r2SCAN meta-GGA gives an O atom (of a hydroxyl; neighbours Ga at 1.83 Å (which has 4 O); H at 0.969 Å; 0.97 Å from the defect) at interstitial H (charge -1; as a hydroxyl; nearest metals Ga at 2.3 Å, Ga at 2.8 Å, In at 3.3 Å, In at 3.3 Å and In at 3.6 Å) in melt-quenched amorphous InGaZnO₄ (quench rate 270 K/ps) (remark: such values missed their lab check; a learned potential made the glass; metals trap two of the electrons, and in HSE06 such forms are almost never as stable as charge +1) a ¹⁷O NMR quadrupolar coupling parameter C_Q of -7.06 MHz and an EFG asymmetry parameter η of 0.87.